DFT results

scalar-relativistic MP2 predicts that an isolated pair of neutral Mg and Nb atoms (lowest electronic state found, relative to the separate atoms) (remark: not checked against measurements) has an interaction energy (0.25 Å apart) of 5706.9 eV, an interaction energy (0.3 Å apart) of 3715.5 eV, an interaction energy (0.35 Å apart) of 2546.9 eV, an interaction energy (0.4 Å apart) of 1825.7 eV, an interaction energy (0.45 Å apart) of 1347.2 eV and an interaction energy (0.5 Å apart) of 997.2 eV.
scalar-relativistic CCSD(T) gives the P + Os system (two neutral atoms in free space) (state: lowest found, energy reference: free atoms) (remark: not checked against measurements) an interaction energy (0.25 Å apart) of 10557.0 eV, an interaction energy (0.6 Å apart) of 880.5 eV, an interaction energy (0.7 Å apart) of 520.0 eV and an interaction energy (0.8 Å apart) of 318.4 eV.
scalar-relativistic r²SCAN gives the Li + Nb system (two neutral atoms in free space) (state: lowest found, energy reference: free atoms) (remark: not checked against measurements) an interaction energy (0.8 Å apart) of 68.05 eV, an interaction energy (0.9 Å apart) of 43.92 eV, an interaction energy (1 Å apart) of 28.45 eV, an interaction energy (1.1 Å apart) of 18.56 eV, an interaction energy (1.2 Å apart) of 12.33 eV and an interaction energy (1.3 Å apart) of 8.422 eV.
scalar-relativistic r²SCAN gives the Ge + Ba system (two neutral atoms in free space) (state: lowest found, energy reference: free atoms) (remark: not checked against measurements) an interaction energy (1.3 Å apart) of 62.11 eV, an interaction energy (1.4 Å apart) of 41.95 eV, an interaction energy (1.5 Å apart) of 28.06 eV, an interaction energy (1.6 Å apart) of 18.50 eV, an interaction energy (1.8 Å apart) of 7.431 eV and an interaction energy (2 Å apart) of 2.277 eV.
scalar-relativistic Hartree-Fock predicts that the Sr + In system (two neutral atoms in free space) (state: lowest found, energy reference: free atoms) (remark: not checked against measurements) has an interaction energy (1.3 Å apart) of 71.70 eV, an interaction energy (1.4 Å apart) of 50.67 eV, an interaction energy (1.5 Å apart) of 36.18 eV, an interaction energy (1.6 Å apart) of 26.08 eV, an interaction energy (1.8 Å apart) of 13.91 eV and an interaction energy (2 Å apart) of 7.574 eV.
scalar-relativistic Hartree-Fock gives an isolated pair of neutral Cr and Se atoms (lowest electronic state found, relative to the separate atoms) (remark: not checked against measurements) an interaction energy (0.6 Å apart) of 750.7 eV, an interaction energy (0.7 Å apart) of 459.5 eV, an interaction energy (0.8 Å apart) of 289.1 eV, an interaction energy (0.9 Å apart) of 182.7 eV, an interaction energy (1 Å apart) of 115.8 eV and an interaction energy (1.1 Å apart) of 73.17 eV.
scalar-relativistic ωB97M-V gives an isolated pair of neutral Li and Zn atoms (lowest electronic state found, relative to the separate atoms) (remark: not checked against measurements) an interaction energy (0.07 Å apart) of 10997.2 eV, an interaction energy (0.1 Å apart) of 6443.8 eV, an interaction energy (0.125 Å apart) of 4500.2 eV, an interaction energy (0.15 Å apart) of 3284.7 eV, an interaction energy (0.2 Å apart) of 1884.2 eV and an interaction energy (0.25 Å apart) of 1155.7 eV.
scalar-relativistic PBE0 gives an isolated pair of neutral Cr and Ga atoms (lowest electronic state found, relative to the separate atoms) (remark: not checked against measurements) an interaction energy (1.2 Å apart) of 39.81 eV, an interaction energy (1.3 Å apart) of 25.85 eV, an interaction energy (1.4 Å apart) of 16.89 eV, an interaction energy (1.5 Å apart) of 11.14 eV, an interaction energy (1.6 Å apart) of 7.308 eV and an interaction energy (1.8 Å apart) of 2.744 eV.